## LiTlAl2Te4 in I422
r2SCAN meta-GGA results
optical dielectric constant: 8.69

## SnClF in Pnma, gap: HSE06, wavelength: 532, thickness: 500
PBE with spin-orbit coupling, by independent particles and with the shift to HSE06's gap, where absorption reaches 1 per μm results
threshold energy hν for an absorption coefficient of 1 per μm including the spin-orbit interaction: 4.51 eV